Simulation summary

Task: estimate the r2SCAN+D3(BJ)+SOC result for In$_3$Ga$_2$P$_2$Bi$_3$ (space group C2, no. 5).
Answer: E$_{form}$ -0.1 eV atom⁻¹